cubic HfIr$_3$ (Pm$\bar{3}$m, no. 221) by r2SCAN+rVV10 -> density of states within about 0.2 eV of the Fermi energy 0.636 states/eV per atom, mean Fermi speed 5.177 10⁵ m/s, Voigt–Reuss–Hill shear modulus 174.6 GPa, Hill-averaged Young's modulus 440.9 GPa, stiffness matrix element C11 462.0 GPa, stiffness matrix element C12 234.1 GPa
cubic Li$_3$Ag (Fm$\bar{3}$m, no. 225), ε$_{biax}$ = +2.4% in the (001) plane, all other strains zero by BLYP -> density of states within about 0.2 eV of the Fermi energy 0.376 states/eV per atom, mean Fermi speed 7.627 10⁵ m/s, energy difference ΔE with respect to the unstrained lattice 3.038 meV/atom, average in-plane stress (σ$_{xx}$ + σ$_{yy}$)/2 (tensile > 0) 1.218 GPa
tetragonal Fe$_6$CoPtNi$_2$ (P4mm, no. 99) by WC -> density of states within about 0.2 eV of the Fermi energy 0.935 states/eV per atom, spin polarization near the Fermi level -38.94 %, maximum atom-resolved spin moment 2.714 Bohr magnetons
trigonal ordered ZrSSe$_{0.5}$Te$_{0.5}$ (P3m1, no. 156) by r2SCAN+rVV10 -> density of states within about 0.2 eV of the Fermi energy 0.161 states/eV per atom
rhombohedral Pt$_3$Se$_4$S$_2$ (R3, no. 146) by GGA-PBE (remark: doubtful) -> density of states within about 0.2 eV of the Fermi energy 0.169 states/eV per atom
orthorhombic TiTaSiGe (Pmmn, no. 59), under biaxial strain of +2.4% in the (100) plane by LAK -> density of states within about 0.2 eV of the Fermi energy 0.401 states/eV per atom
cubic IrNiSi (F$\bar{4}$3m, no. 216) by WC -> density of states within about 0.2 eV of the Fermi energy 0.879 states/eV per atom, mean Fermi speed 3.382 10⁵ m/s
Ag2In (P63/mmc) by GGA-PBE -> density of states within about 0.2 eV of the Fermi energy 0.257 states/eV per atom
trigonal TaNbWC$_3$ (P3m1, no. 156), under biaxial strain of -1% in the (0001) plane by optB86b-vdW -> density of states within about 0.2 eV of the Fermi energy 0.409 states/eV per atom
La2RuMnO6 (Fm-3m) by GGA-PBE -> density of states within about 0.2 eV of the Fermi energy 0.289 states/eV per atom, spin polarization near the Fermi level -24.62 %, maximum atom-resolved spin moment 2.818 Bohr magnetons
tetragonal NbCrC (P4/nmm, no. 129) by LAK -> density of states within about 0.2 eV of the Fermi energy 0.520 states/eV per atom
tetragonal Fe$_2$CoNi$_2$ (I4mm, no. 107), uniaxial [001] strain of -1.2% by GGA-PBEsol -> density of states within about 0.2 eV of the Fermi energy 1.005 states/eV per atom, spin polarization near the Fermi level -49.12 %, maximum atom-resolved spin moment 2.362 Bohr magnetons, energy difference ΔE with respect to the unstrained lattice 1.125 meV/atom, tension-positive uniaxial stress -2.421 GPa
Ga2AsSb (P3m1), on the lattice of In2AsSb by r2SCAN+D3(BJ) (remark: doubtful) -> density of states within about 0.2 eV of the Fermi energy 0.043 states/eV per atom
tetragonal PtGe$_4$ (P4/nbm, no. 125) by LAK (remark: doubtful) -> density of states within about 0.2 eV of the Fermi energy 0.348 states/eV per atom
orthorhombic TiTaAl$_4$ (Amm2, no. 38), uniaxial [010] strain of -1% by GGA-PBEsol -> density of states within about 0.2 eV of the Fermi energy 0.419 states/eV per atom, energy difference ΔE with respect to the unstrained lattice 0.887 meV/atom, tension-positive uniaxial stress -1.775 GPa
cubic AuLiGa (F$\bar{4}$3m, no. 216) by GGA-PBEsol -> density of states within about 0.2 eV of the Fermi energy 0.428 states/eV per atom, mean Fermi speed 8.776 10⁵ m/s, Voigt–Reuss–Hill shear modulus 4.42 GPa, Hill-averaged Young's modulus 12.95 GPa, stiffness matrix element C11 70.64 GPa, stiffness matrix element C12 61.21 GPa
cubic TiFe (Pm$\bar{3}$m, no. 221) by GGA-PBE -> density of states within about 0.2 eV of the Fermi energy 0.302 states/eV per atom, mean Fermi speed 4.458 10⁵ m/s, Drude plasma energy ħω_p averaged over directions 3.636 eV, (ρλ)_avg over directions 20.50 10⁻¹⁶ Ω m²
NbN (Fm-3m) by GGA-PBEsol -> density of states within about 0.2 eV of the Fermi energy 0.479 states/eV per atom, mean Fermi speed 8.446 10⁵ m/s
palladium by GGA-PBEsol -> density of states within about 0.2 eV of the Fermi energy 2.138 states/eV per atom, mean Fermi speed 2.965 10⁵ m/s, Voigt–Reuss–Hill shear modulus 51.56 GPa, Hill-averaged Young's modulus 142.8 GPa, stiffness matrix element C11 245.2 GPa, stiffness matrix element C12 186.1 GPa [measured: shear modulus = 50 GPa, Young's modulus = 121 GPa, C11 = 222.13 GPa (single crystal, 293 K, ultrasonic), C12 = 176.1 GPa (0 K, adiabatic)]
orthorhombic Al$_3$B$_5$C (Amm2, no. 38) by optB86b-vdW -> density of states within about 0.2 eV of the Fermi energy 0.172 states/eV per atom
SiZrSnS6 (P3m1) by rev-vdW-DF2 -> density of states within about 0.2 eV of the Fermi energy 0.332 states/eV per atom
SrRuSe3 (Pm-3m) by DFT-LDA -> density of states within about 0.2 eV of the Fermi energy 1.848 states/eV per atom
hexagonal TiMoSe$_2$S$_2$ (P$\bar{6}$m2, no. 187) by r²SCAN -> density of states within about 0.2 eV of the Fermi energy 0.106 states/eV per atom
cubic Pt$_7$Cu (Fm$\bar{3}$m, no. 225) by GGA-PBEsol -> density of states within about 0.2 eV of the Fermi energy 1.260 states/eV per atom, Voigt–Reuss–Hill shear modulus 89.53 GPa, Hill-averaged Young's modulus 242.3 GPa, stiffness matrix element C11 365.0 GPa, stiffness matrix element C12 230.3 GPa, stiffness matrix element C44 108.3 GPa
cubic SrCaScGeO$_6$ (F$\bar{4}$3m, no. 216) by GGA-PBEsol -> density of states within about 0.2 eV of the Fermi energy 0.464 states/eV per atom
monoclinic PdPtGeSi (Pm, no. 6), under biaxial strain of +1% in the (001) plane by SCAN -> density of states within about 0.2 eV of the Fermi energy 0.234 states/eV per atom
tetragonal CoCuAl$_2$ (P4/mmm, no. 123) by r²SCAN -> density of states within about 0.2 eV of the Fermi energy 0.507 states/eV per atom, mean Fermi speed 4.666 10⁵ m/s
trigonal NbWCrN$_3$ (P3m1, no. 156) by r²SCAN (remark: not the ground state; doubtful) -> density of states within about 0.2 eV of the Fermi energy 0.631 states/eV per atom
hexagonal ErGa$_2$ (P6/mmm, no. 191) by SCAN -> density of states within about 0.2 eV of the Fermi energy 0.764 states/eV per atom, mean Fermi speed 3.656 10⁵ m/s, spin polarization near the Fermi level -54.45 %, maximum atom-resolved spin moment 2.994 Bohr magnetons
tetragonal TiNbCr$_2$C$_2$ (P4mm, no. 99), lattice parameters set to TiWCr$_2$C$_2$ values by DFT-LDA -> density of states within about 0.2 eV of the Fermi energy 0.418 states/eV per atom
antiperovskite YPd$_3$B by DFT-LDA -> density of states within about 0.2 eV of the Fermi energy 0.615 states/eV per atom
1T-platinum(IV) selenide by r²SCAN -> density of states within about 0.2 eV of the Fermi energy 0.196 states/eV per atom